formula & case & method & remark & result \\
\hline
hydroxylated monoclinic ZrO2(-111), with 4.5 bridging OH per nm² & Cl atom (bonded to Hf; one of 2 alike) of intact adsorbed HfCl4, coverage 0.75 per nm² & PBEsol ΔSCF on r2SCAN+rVV10 geometries & not checked against measurements; a bond of the surface opens & Cl 2p3/2 core-level shift with respect to Hf-bound Cl in gaseous HfCl₄ -3.05 eV \\
adsorbate-free Al(111) & Cl atom (in Cl3Mo; bonded to Mo, and to Al of the surface; one of 3 alike) of the adsorbed product of the step MoCl4* → MoCl3* + Cl* (earlier: MoCl5 dissociates at its bond to Cl), adsorbed at an areal density of 0.91/nm² & r2SCAN ΔSCF on r2SCAN+rVV10 geometries & not checked against measurements; the product may have lower forms & BE(Cl 2p3/2) + Φ(adsorbate-free surface) − BE(Cl 2p3/2, Cl bonded to H in HCl gas) -4.56 eV; initial-state contribution to the chlorine 2p3/2 chemical shift from chlorine bonded to hydrogen in HCl vapour, corrected by adding the adsorbate-free substrate's work function -0.77 eV; final-state effect on the Cl 2p3/2 core-electron binding energy shift from Cl bonded to H in gaseous HCl, with energy scales aligned by adding the adsorbate-free surface's work function -3.79 eV \\